Simulation summary

[scalar-relativistic Hartree-Fock] an isolated pair of neutral Ga and Mo atoms, lowest electronic state found, relative to the separate atoms (remark: not checked against measurements): interatomic potential energy U(r) at r = 1.3 Å = 43.86 eV, interatomic potential energy U(r) at r = 1.4 Å = 29.69 eV, interatomic potential energy U(r) at r = 1.5 Å = 20.17 eV, interatomic potential energy U(r) at r = 1.6 Å = 13.89 eV, interatomic potential energy U(r) at r = 1.8 Å = 6.680 eV, interatomic potential energy U(r) at r = 2 Å = 3.079 eV
[scalar-relativistic ωB97M-V] an isolated pair of neutral C and Hf atoms, lowest electronic state found, relative to the separate atoms (remark: not checked against measurements): interatomic potential energy U(r) at r = 0.2 Å = 6932.1 eV, interatomic potential energy U(r) at r = 0.25 Å = 4207.6 eV, interatomic potential energy U(r) at r = 0.3 Å = 2737.8 eV, interatomic potential energy U(r) at r = 0.35 Å = 1848.7 eV, interatomic potential energy U(r) at r = 0.4 Å = 1278.3 eV, interatomic potential energy U(r) at r = 0.45 Å = 905.6 eV